Compound & Symmetry & Case & Functional & Remark & Result \\
\hline
Pd$_2$SrGe$_2$ & I4/mmm & neutral interstitial Sr, 25-site supercell & DFT (PBEsol) & - & density of electronic states g(E) within roughly 0.4 eV on either side of the Fermi level 0.417 states/eV per atom \\
CuNaAs & P6$_3$/mmc & - & DFT (PBE) & doubtful & density of electronic states g(E) within roughly 0.4 eV on either side of the Fermi level 0.550 states/eV per atom \\
IrNbSi & Pnma & - & DFT (PBEsol) & - & density of electronic states g(E) within roughly 0.4 eV on either side of the Fermi level 0.391 states/eV per atom \\
Sn$_3$Ge & Cc & - & DFT (r2SCAN) & - & density of electronic states g(E) within roughly 0.4 eV on either side of the Fermi level 0.226 states/eV per atom; alloy formation energy referenced to the Ia$\bar{3}$ phases of tin and germanium 14.55 meV atom⁻¹ \\
ZrHfC$_2$ & R$\bar{3}$m & neutral vacancy on the Hf sublattice, +1% equibiaxial strain in (0001) ∥ cubic {111}, supercell size: 32 atoms & optB88-vdW & - & density of electronic states g(E) within roughly 0.4 eV on either side of the Fermi level 0.293 states/eV per atom \\
Ti2Al5 & R-3m & - & TPSS & - & density of electronic states g(E) within roughly 0.4 eV on either side of the Fermi level 0.642 states/eV per atom \\
Ti8C5 & R-3m & neutral Ti vacancy (3-fold site), 26-atom cell & DFT (LDA) & - & density of electronic states g(E) within roughly 0.4 eV on either side of the Fermi level 0.631 states/eV per atom \\
WTaS$_3$Te & P3m1 & S-site N (site 3 of 3), 16.7% N doping & DFT (PBE) & - & density of electronic states g(E) within roughly 0.4 eV on either side of the Fermi level 0.322 states/eV per atom \\
NiPd$_2$IrGe$_2$ & P$\bar{4}$m2 & neutral Ir antisite on the Ni site, 24-site supercell & DFT (PBE) & - & density of electronic states g(E) within roughly 0.4 eV on either side of the Fermi level 0.469 states/eV per atom \\
GaBBi$_2$ & P3m1 & neutral vacancy on the B sublattice, 36-site supercell & DFT (PBE) & - & density of electronic states g(E) within roughly 0.4 eV on either side of the Fermi level 0.232 states/eV per atom \\
Ni$_6$FeSb & P4/mmm & - & DFT (PBEsol) & - & density of electronic states g(E) within roughly 0.4 eV on either side of the Fermi level 0.832 states/eV per atom; spin polarization P close to the Fermi level -39.21 %; maximum local spin moment 2.921 Bohr magnetons \\
ReHf$_2$S$_3$Se$_3$ & - & freestanding sheet & WC & doubtful & density of electronic states g(E) within roughly 0.4 eV on either side of the Fermi level 0.556 states/eV per atom \\
Mo$_2$ZrWSe$_8$ & Pmm2 & - & optB88-vdW & - & density of electronic states g(E) within roughly 0.4 eV on either side of the Fermi level 0.349 states/eV per atom \\
TaCr$_3$CN$_3$ & P3m1 & C-site B, 1 in every 4 substituted & DFT (PBEsol) & - & density of electronic states g(E) within roughly 0.4 eV on either side of the Fermi level 0.506 states/eV per atom \\
α-elemental magnesium & - & - & rSCAN & - & density of electronic states g(E) within roughly 0.4 eV on either side of the Fermi level 0.364 states/eV per atom \\
V$_2$Si$_3$C$_5$ & P3m1 & neutral C antisite on the Si site (site 3 of 3), 40-site supercell & DFT (LDA) & - & density of electronic states g(E) within roughly 0.4 eV on either side of the Fermi level 0.411 states/eV per atom; maximum local spin moment 0.000 Bohr magnetons \\
AgCu3Ni2Sn2 & Pm & neutral Ag-on-Sn antisite (site 1 of 2), 32-atom cell & DFT (r2SCAN) & - & density of electronic states g(E) within roughly 0.4 eV on either side of the Fermi level 0.428 states/eV per atom \\
Ca3Ga8 & Immm & - & revPBE & - & density of electronic states g(E) within roughly 0.4 eV on either side of the Fermi level 0.340 states/eV per atom \\
Cr$_4$NbTa & F$\bar{4}$3m & Ta-site Mn, 1 in every 4 substituted & vdW-DF-C09 & - & density of electronic states g(E) within roughly 0.4 eV on either side of the Fermi level 0.981 states/eV per atom; spin polarization P close to the Fermi level 4.63 %; M$_{tot}$ per cell 3.915 Bohr magnetons; maximum local spin moment 2.762 Bohr magnetons \\
Nb$_3$Ti$_7$Si$_6$ & P$\bar{6}$2m & Ti-site Sc (15-fold site), 1 in every 14 substituted & DFT (r2SCAN) & - & density of electronic states g(E) within roughly 0.4 eV on either side of the Fermi level 0.741 states/eV per atom \\
NiCuAl & P3m1 & - & DFT (r2SCAN) & - & density of electronic states g(E) within roughly 0.4 eV on either side of the Fermi level 0.566 states/eV per atom \\
ZnCuO$_2$ & P3m1 & O-site Cl (site 2 of 6), 1 in every 18 substituted & DFT (LDA) & - & density of electronic states g(E) within roughly 0.4 eV on either side of the Fermi level 0.631 states/eV per atom \\
Ge2SbGaTe5 & P3m1 & Mg substituting for Ga, 1 in 4 & DFT (LDA) & - & density of electronic states g(E) within roughly 0.4 eV on either side of the Fermi level 0.327 states/eV per atom \\
GeSi14C & P3m1 & - & DFT (PBEsol) & - & density of electronic states g(E) within roughly 0.4 eV on either side of the Fermi level 0.080 states/eV per atom \\
Sc$_5$Lu$_3$Te & P$\bar{6}$2m & - & DFT (r2SCAN) & - & density of electronic states g(E) within roughly 0.4 eV on either side of the Fermi level 1.035 states/eV per atom; formation energy referenced to the P$\bar{6}$2m phases of Lu$_8$Te and Sc$_8$Te 0.722 meV atom⁻¹ \\
TaSi$_4$C$_5$ & P3m1 & Si-site In (site 4 of 4), 1 in every 28 substituted & GFN1-xTB (tight binding) & - & density of electronic states g(E) within roughly 0.4 eV on either side of the Fermi level 0.232 states/eV per atom \\
Ni$_{17}$Th$_2$ & P6$_3$/mmc & - & DFT (PBEsol) & - & density of electronic states g(E) within roughly 0.4 eV on either side of the Fermi level 1.374 states/eV per atom; spin polarization P close to the Fermi level -31.89 %; maximum local spin moment 0.409 Bohr magnetons \\
Zn$_2$Au$_2$Ca$_3$Sr$_3$ & Amm2 & - & DFT (PBEsol) & - & density of electronic states g(E) within roughly 0.4 eV on either side of the Fermi level 0.721 states/eV per atom \\
WHfN & P31m & - & DFT (LDA) & - & density of electronic states g(E) within roughly 0.4 eV on either side of the Fermi level 0.316 states/eV per atom \\
CuFeMn$_6$ & Pm$\bar{3}$ & neutral vacancy on the Cu sublattice, 32-site supercell & DFT (PBE) & doubtful & density of electronic states g(E) within roughly 0.4 eV on either side of the Fermi level 1.486 states/eV per atom \\
NbTaHfN$_3$ & Cm & - & DFT (r2SCAN) & - & density of electronic states g(E) within roughly 0.4 eV on either side of the Fermi level 0.314 states/eV per atom \\
PtSeTe & P3m1 & - & r2SCAN+D3(BJ) & - & density of electronic states g(E) within roughly 0.4 eV on either side of the Fermi level 0.285 states/eV per atom \\